First-principles data

Calculations on BeNi$_7$Sn$_8$(BO$_3$)$_{16}$ [R$\bar{3}$] (temperature: 300) with PET-OMat, anharmonic (SCPH), on a structure that the potential relaxed and DFT didn't yield a static frequency of the softest supercell mode at 300 K from SCPH with an MLIP of -128 cm-1, a static frequency of the softest cell-doubling mode at 300 K (SCPH, machine-learned potential) of -128 cm-1, a static ω(Γ) of the lowest optical mode, if IR-active, at T = 300 K (SCPH, MLIP) of -121 cm-1, a σ^A (300 K, SCPH, MLIP, incl. zero-point motion) of 0.25 and a MLIP-based SCPH anharmonicity σ at T = 300 K excluding zero-point fluctuations of 0.24.